{"formula": "amorphous In-Zn oxide (In:Zn = 1:3)", "case": "O atom (bonded to 1 In and 3 Zn; 3.95 Å from the defect) at interstitial H (charge +1; as a hydroxyl; nearest metals Zn at 2.4 Å, Zn at 2.5 Å, Zn at 2.5 Å, Zn at 2.5 Å and In at 2.6 Å)", "xc": "HSE06 on r2SCAN geometries", "remark": "such values missed their lab check; a learned potential made the glass", "C_Q(¹⁷O) [MHz]": 1.77}
{"formula": "a-InGaZnO4 at a low density of 5.53 g/cm³", "case": "O atom (bonded to 1 In, 1 Ga and 2 Zn at 1.94 to 2.17 Å), quenched sample no. 3, free of defects", "xc": "r²SCAN", "remark": "such values missed their lab check; a learned potential made the glass; the sign means little, as η is near 1", "C_Q(¹⁷O) [MHz]": 2.28, "η_Q": 0.99}
{"formula": "interstitial O in amorphous Ga-Zn oxide (Ga:Zn = 1:1)", "case": "at a site where it rests at charge 0 as a peroxide ion, with O bonded to Zn at 1.96 Å, Zn at 1.98 Å, and O bonded to Ga at 1.91 Å, Zn at 2.17 Å", "xc": "HSE", "remark": "a learned potential made the glass; not checked against measurements, and a related check on crystals missed; one site in one model", "(0/−2) charge transition level above the VBM [eV]": 1.86}
{"formula": "wurtzite-structure AlN with 12.5% cation-site occupancy by zirconium and 4.17% charge-compensating metal-site vacancies", "case": "fully relaxed, single Al40Zr6N48 SQS, single domain", "xc": "GGA-PBEsol", "remark": "the same calculation in r2SCAN+rVV10 missed its lab check", "piezoelectric tensor component d33 [pm/V]": 14.7, "piezoelectric tensor component d31 [pm/V]": -4.9, "piezoelectric tensor component d15 [pm/V]": -2.8, "effective piezoelectric coefficient d33,f of a clamped film along c [pm/V]": 10.21}
{"formula": "surface obtained by adding 1.5 F atoms per nm² to bare Cu(111)", "case": "recoil ejection of CuF from the surface, kick along the outward normal to the group CuF as a whole with ligands that it shared with its neighbours, which has 9 Cu-Cu and 2 F-Cu bonds to the surface and whose Cu lies 1.40 Å below the highest atom, 0.66 nm² cell at 0 K", "xc": "r2SCAN molecular dynamics", "remark": "this method missed its lab check on differences between elements' cohesive energies; may be off, as the trajectory didn't conserve energy well; the threshold for a recoil of one of its atoms alone could be quite different", "threshold energy for recoil ejection [eV]": 5.16, "E_th(recoil)/E_removal(frozen atoms)": 0.99}
{"formula": "isolated Ga⁰–In⁰ atom pair", "case": "lowest-energy state found, with respect to the isolated atoms", "xc": "scalar-relativistic Hartree-Fock", "remark": "not checked against measurements", "E_int at R = 0.7 Å [eV]": 711.1, "E_int at R = 0.8 Å [eV]": 440.7, "E_int at R = 0.9 Å [eV]": 281.4, "E_int at R = 1 Å [eV]": 176.0, "E_int at R = 1.1 Å [eV]": 110.1, "E_int at R = 1.2 Å [eV]": 69.81}
{"formula": "diamond cubic Si", "sg": "Fd-3m", "case": "Al on Si's site next to N on Si's site, charge -1, spin 1/2, about Cs symmetry, nucleus: Si with 3 Si at 2.33 Å, with the most spin", "xc": "DD-PBE0 on HSE06 geometries", "spin density integrated over the atom's Voronoi cell [electrons]": 0.484}
{"formula": "monoclinic HfO2", "case": "Mn substituting for Hf (MnHf), charge -1, spin 2, about C1 symmetry, nucleus: O with 1 Mn at 1.88 Å and 2 Hf at 2.05 to 2.12 Å, 1.88 Å from the atom with the most spin", "xc": "r2SCAN on HSE06 geometries", "remark": "in a test radical the isotropic part was over 25% off the all-electron value", "¹⁷O isotropic hyperfine coupling constant [MHz]": -0.16, "b(¹⁷O) in A∥ = a + 2b [MHz]": 2.26}
{"formula": "the aqueous cleavage of the Si-Si bond of SiH2(OH)-SiH2OH (a cluster model of silicon) by F⁻", "case": "3 further explicit waters, etchant at 1 mol/L, associative path", "xc": "ωB97M-V/SMD//B3LYP-D4", "remark": "this method missed its lab check", "ΔE_elec of the reactant complex vs. separated reactants [kJ mol⁻¹]": -60.9, "electronic energy of the first transition state (Si-F bond formation) relative to the separated reactants [kJ mol⁻¹]": -43.4, "electronic energy of intermediate 1 (adduct) referenced to the infinitely separated reactants [kJ mol⁻¹]": -53.0, "second-transition-state electronic energy ΔE measured from the isolated reactants (Si–Si bond scission) [kJ mol⁻¹]": -9.2, "relative electronic energy of the second intermediate (bond cleaved, new group at the center, separated reactants set to zero) [kJ mol⁻¹]": -16.3, "electronic energy change from the separated reactants to transition state 3 (hydrogen transfer) [kJ mol⁻¹]": -9.7}
{"formula": "gaseous InMe(NH2)", "case": "name: amido(methyl)indium", "xc": "ωB97X-D3(BJ)", "ZPE [eV]": 1.611, "minimum harmonic frequency ω_min [cm⁻¹]": 28, "maximum harmonic vibrational wavenumber [cm⁻¹]": 3691}
{"formula": "Mo2N", "sg": "I41/amd", "case": "Cu hopping between interstitial positions", "xc": "r²SCAN", "remark": "not checked against measurements; the host's order may not be its lowest; the perfect host can distort, which makes this less sure; a lower, rearranged form of the interstitial may be missing", "barrier to long-range 3D migration [eV]": 2.49, "E_sol of Cu at the highest saddle point (μ_Cu = E_bulk) [eV]": 5.25}
{"formula": "LaAg2", "sg": "Imma", "case": "structure optimized with r2SCAN, axes chosen so that c > b > a", "xc": "PBEsol + Boltzmann transport with a constant mean free path", "remark": "not checked against measurements", "orbital magnetoresistance with the field perpendicular to the current (three-axis average, field × mean free path = 100 T nm) [%]": 2.8, "orbital magnetoresistance with the field perpendicular to the current (three-axis average, field × mean free path = 1000 T nm) [%]": 69, "ordinary (orbital) longitudinal magnetoresistance averaged over three axes at a field–mean-free-path product of 100 T nm [%]": 0.92, "ordinary (orbital) longitudinal magnetoresistance averaged over three axes at a field–mean-free-path product of 1000 T nm [%]": 19}
{"formula": "wurtzite Al0.75Sc0.25N doped with Zn on 6.25% of cation sites and charge-compensated by vacancies on 2.08% of the N sites", "case": "fully relaxed, single Al33Sc12Zn3N47 SQS", "xc": "r2SCAN+rVV10", "V/N_cation [Å^3]": 22.81, "c/a": 1.556, "internal parameter u averaged over the cell": 0.3900}
{"formula": "reactant complex of the gas-phase abstraction Ni(EtCp)2 + H → Ni(cyclo[C(CHCH3)CHCHCHCH])(EtCp) + H2", "case": "multiplicity: doublet", "xc": "PBE0-D3(BJ)//ωB97X-D3(BJ)", "remark": "not checked against measurements", "enthalpy relative to the separated reactants at 298 K [kJ mol⁻¹]": -74.7}
{"formula": "the reaction TiF4* + SiH3* → TiF3* + SiH3F* on Si-terminated C54-TiSi2(111)", "xc": "harmonic transition-state theory on RPBE//rev-vdW-DF2", "remark": "only an estimate, as no saddle converged", "log10(k_f/s⁻¹) at 200 °C, per site at unit coverages": 2.3, "log10(k_f/s⁻¹) at 300 °C, per site at unit coverages": 4.0, "log10(k_f/s⁻¹) at 400 °C, per site at unit coverages": 5.2, "log10 k_b (s⁻¹ per site, unit coverages) at 300 °C": 5.7}
{"formula": "the gas-phase reaction La(vinyl)3 → La(vinyl)2 + vinyl", "xc": "CCSD(T)//PBE0-D3(BJ)", "remark": "not checked against measurements; the program warned about an electronic state", "bond-breaking enthalpy at 298 K [kJ mol⁻¹]": 326.6}
{"formula": "amorphous mixed oxide of indium, gallium and zinc in the atomic proportions 1:3:6", "case": "Zn atom (bonded to 5 O at 1.97 to 2.15 Å), quenched sample no. 2, free of defects", "xc": "HSE06 on r2SCAN geometries", "remark": "such values missed their lab check; a learned potential made the glass", "QCC C_Q for Zn-67 [MHz]": 15.1}
{"formula": "amorphous In-Ga oxide (In:Ga = 1:1)", "case": "In atom (neighbours O at 2.08, 2.08, 2.10, 2.10 and 2.19 Å; nearest metal Ga at 2.93 Å; 4.74 Å from the defect) at an O vacancy (charge +1; the missing O was bonded to 1 In and 2 Ga; nearest metals Ga at 1.7 Å, In at 1.9 Å, Ga at 2.6 Å, Ga at 3.3 Å and In at 3.4 Å)", "xc": "HSE06 on r2SCAN geometries", "remark": "not checked against measurements; a learned potential made the glass; this method's Ga and In couplings were 30 to 70% too small in two measured radicals; the isotropic part lacks core polarization; this form is never the stable one in HSE06", "¹¹⁵In isotropic hyperfine coupling constant [MHz]": 42.3, "smallest-magnitude principal value of the ¹¹⁵In hyperfine tensor [MHz]": 39.6, "¹¹⁵In hyperfine coupling tensor principal component (intermediate in magnitude) [MHz]": 39.9, "¹¹⁵In HFCC (largest-magnitude principal component) [MHz]": 47.3}
{"formula": "gaseous VI3⁻", "case": "quartet, anion of: vanadium triiodide", "xc": "ωB97X-D3(BJ)", "vanadium–iodine distance (centre to ligand) [angstrom]": 2.633, "angle between two V–I bonds [degrees]": 118}
{"formula": "initially bare MgO(100), after replacing 0.7 O per nm² by 2 Br each", "case": "reaction O(surface) + 2 HBr(g) → 2 Br(surface) + H2O(g), 1.41 nm² cell", "xc": "r2SCAN+rVV10", "remark": "not checked against measurements", "average ΔE of reaction over the coverage range from zero to the present coverage [eV]": -0.97}
{"formula": "monoclinic Ga2O3", "case": "interstitial O (O(i)), charge -2, atom: O with 4 Ga at 2.03 to 2.10 Å and 3 O at 2.38 to 2.41 Å, part of the defect", "xc": "HSE06 ΔSCF on r2SCAN geometries", "remark": "such values missed their lab check", "O 1s core-level shift with respect to the site-averaged pristine bulk value [eV]": -2.38}
{"formula": "wurtzite AlN with In on 33.3% of the cation sites", "case": "(0001) film at +3% biaxial strain, one quasi-random Al32In16N48 cell", "xc": "r²SCAN", "remark": "not checked against measurements", "cell parameter a [angstrom]": 3.345, "cell parameter c [angstrom]": 5.133}
{"formula": "isolated S⁰–Fe⁰ atom pair", "case": "spin-polarized (unrestricted), lowest state found", "xc": "scalar-relativistic r2SCAN", "S² expectation value at an internuclear distance of 0.2 Å": 0.00, "S² expectation value at an internuclear distance of 0.25 Å": 2.01, "S² expectation value at an internuclear distance of 0.3 Å": 2.01, "S² expectation value at an internuclear distance of 0.35 Å": 2.01, "S² expectation value at an internuclear distance of 0.4 Å": 2.00, "S² expectation value at an internuclear distance of 0.45 Å": 0.00}
{"formula": "supported Cu_4 cluster on bare WC(0001), W-terminated", "case": "lowest in energy among the heaped or upright isomers", "xc": "r2SCAN+rVV10", "minimum Cu–Cu distance within the cluster [angstrom]": 2.38, "minimum distance to surface W atoms [angstrom]": 2.50, "Bader net charge on the supported cluster (positive = electron-deficient) [e]": -0.72, "μ_spin(cluster), Hirshfeld [μB]": 0.0, "E_adh, frozen free-cluster reference (positive = bound) [eV]": 9.11}